With LDA, we obtain for a neutral Ni-on-Pu antisite in Pu2Ni2In in P4/mbm (30-atom cell) (remark: not the ground state) an average DOS within approximately ±0.4 eV of the Fermi level of 2.628 states/eV per atom, an electron spin polarization in an energy window around E<sub>F</sub> of 75.64 %, a total spin moment m<sub>s</sub> of the cell of 55.71 Bohr magnetons and a largest local magnetic moment (spin contribution) of 4.564 Bohr magnetons. With r²SCAN, we obtain for the point defect Nb<sub>Rh</sub><sup>0</sup> (site 2 of 2) in Hf1 Nb1 Rh6 in P4/mmm, no. 123 (periodic cell with 32 atoms) an average DOS within approximately ±0.4 eV of the Fermi level of 0.664 states/eV per atom.